Computed values

We ran r2SCAN meta-GGA on lanthanum gold aluminum silicide (La<sub>2</sub>Au<sub>4</sub>Al<sub>3</sub>Si) (P-4m2) and found that its permittivity at 633 nm (ε1) is 0.28 and its permittivity at 633 nm (ε2) is 17. We ran r2SCAN meta-GGA on hafnium platinum nitride (Hf<sub>3</sub>PtN) (Cmcm) and found that its permittivity at 633 nm (ε1) is -0.77 and its permittivity at 633 nm (ε2) is 18. We ran r2SCAN meta-GGA on CuTiSiAs (P4/nmm) and found that its permittivity at 633 nm (ε1) is 5.9 and its permittivity at 633 nm (ε2) is 19. We ran r2SCAN meta-GGA on lanthanum aluminum germanide (La<sub>2</sub>Al<sub>3</sub>Ge) (Pmm2) and found that its permittivity at 633 nm (ε1) is -0.95 and its permittivity at 633 nm (ε2) is 17. We ran r2SCAN meta-GGA on SrLaPd5Ge2 (P4/mmm) and found that its permittivity at 633 nm (ε1) is -4.5 and its permittivity at 633 nm (ε2) is 14. When the Hf-Cu-Zn compound HfCuZn<sub>2</sub> (F-43m) is calculated with r2SCAN meta-GGA, the permittivity at 633 nm (ε1) is -1.8 and the permittivity at 633 nm (ε2) is 21. When the Au-Sn compound AuSn<sub>5</sub> (Cmmm) is calculated with r2SCAN meta-GGA, the permittivity at 633 nm (ε1) is -33 and the permittivity at 633 nm (ε2) is 25. When body-centered tetragonal B4ErRh4 is calculated with r2SCAN meta-GGA, the permittivity at 633 nm (ε1) is 3.8 and the permittivity at 633 nm (ε2) is 21. We ran r2SCAN meta-GGA on Au2AgAl (Imm2) and found that its permittivity at 633 nm (ε1) is -17 and its permittivity at 633 nm (ε2) is 15. We ran r2SCAN meta-GGA on cesium mercury fluoride (CsHg<sub>3</sub>F<sub>9</sub>) (P6/mmm) and found that its permittivity at 633 nm (ε1) is 0.14 and its permittivity at 633 nm (ε2) is 0.19. We ran r2SCAN meta-GGA on Mg3RhAg2 (P-3m1) and found that its permittivity at 633 nm (ε1) is -10 and its permittivity at 633 nm (ε2) is 9.6. When ruthenium gallium arsenide (Ru<sub>2</sub>GaAs) (P4/mmm) is calculated with r2SCAN meta-GGA, the permittivity at 633 nm (ε1) is 12 and the permittivity at 633 nm (ε2) is 16. We ran r2SCAN meta-GGA on the Ta-Cr-Ir compound TaCrIr<sub>2</sub> (I4/mmm) and found that its permittivity at 633 nm (ε1) is 9.5 and its permittivity at 633 nm (ε2) is 26. When Ti<sub>4</sub>GaN<sub>2</sub>S (P-6m2) is calculated with r2SCAN meta-GGA, the permittivity at 633 nm (ε1) is -0.49 and the permittivity at 633 nm (ε2) is 21. We ran r2SCAN meta-GGA on AuV<sub>4</sub>GeN<sub>2</sub> (P-6m2) and found that its permittivity at 633 nm (ε1) is -3.8 and its permittivity at 633 nm (ε2) is 25. We ran r2SCAN meta-GGA on aluminum silicide (Al<sub>5</sub>Si) (Cmmm) and found that its permittivity at 633 nm (ε1) is -51 and its permittivity at 633 nm (ε2) is 43. We ran r2SCAN meta-GGA on the Mn-Ga compound Mn<sub>3</sub>Ga (Fm-3m) and found that its permittivity at 633 nm (ε1) is 2.1 and its permittivity at 633 nm (ε2) is 11. We ran r2SCAN meta-GGA on the Y-Sc-Al compound YSc<sub>2</sub>Al (Immm) and found that its permittivity at 633 nm (ε1) is -0.51 and its permittivity at 633 nm (ε2) is 20. We ran r2SCAN meta-GGA on Ir2In2Ga (Ibam) and found that its permittivity at 633 nm (ε1) is 4.2 and its permittivity at 633 nm (ε2) is 14. We ran r2SCAN meta-GGA on AsTeO5 (C2/c) and found that its permittivity at 633 nm (ε1) is 2.8 and its permittivity at 633 nm (ε2) is 0.55. When the Zr-V-Mo compound ZrV<sub>5</sub>Mo<sub>6</sub> (Immm) is calculated with r2SCAN meta-GGA, the permittivity at 633 nm (ε1) is -2.2 and the permittivity at 633 nm (ε2) is 29. We ran r2SCAN+rVV10 on gold bismuth arsenide (AuBi<sub>2</sub>As) (R-3m) and found that its permittivity at 633 nm (ε1) is -38 and its permittivity at 633 nm (ε2) is 18. We ran r2SCAN meta-GGA on Ca<sub>2</sub>GeSi<sub>2</sub> (C2/m) and found that its permittivity at 633 nm (ε1) is 4.0 and its permittivity at 633 nm (ε2) is 13. When Ca2RhSi3 (Fmmm) is calculated with r2SCAN meta-GGA, the permittivity at 633 nm (ε1) is -0.48 and the permittivity at 633 nm (ε2) is 12. When the Rh-Pd-Al compound RhPd<sub>4</sub>Al<sub>5</sub> (P4/mmm) is calculated with r2SCAN meta-GGA, the permittivity at 633 nm (ε1) is -7.0 and the permittivity at 633 nm (ε2) is 4.0. We ran r2SCAN meta-GGA on scandium nickel aluminum germanide (Sc<sub>3</sub>NiAl<sub>3</sub>Ge<sub>2</sub>) (P-62m) and found that its permittivity at 633 nm (ε1) is 6.6 and its permittivity at 633 nm (ε2) is 21. When calcium palladium silicide (CaPdSi<sub>3</sub>) (I4mm) is calculated with r2SCAN meta-GGA, the permittivity at 633 nm (ε1) is 1.3 and the permittivity at 633 nm (ε2) is 12. When scandium indium silicide (Sc<sub>5</sub>In<sub>2</sub>Si<sub>2</sub>) (Cmce) is calculated with r2SCAN meta-GGA, the permittivity at 633 nm (ε1) is -0.06 and the permittivity at 633 nm (ε2) is 17. When Heusler Fe2CrGa (Fm-3m) is calculated with r2SCAN meta-GGA, the permittivity at 633 nm (ε1) is 2.5 and the permittivity at 633 nm (ε2) is 26. We ran r2SCAN meta-GGA on magnesium rhodium platinum boride (MgRhPt<sub>2</sub>B) (P4/mmm) and found that its permittivity at 633 nm (ε1) is 1.6 and its permittivity at 633 nm (ε2) is 30. We ran r2SCAN meta-GGA on SrMg5In6 (Cmmm) and found that its permittivity at 633 nm (ε1) is -23 and its permittivity at 633 nm (ε2) is 16. We ran r2SCAN meta-GGA on palladium aluminum antimonide (Pd<sub>12</sub>Al<sub>3</sub>Sb) (P4/mmm) and found that its permittivity at 633 nm (ε1) is -4.1 and its permittivity at 633 nm (ε2) is 29.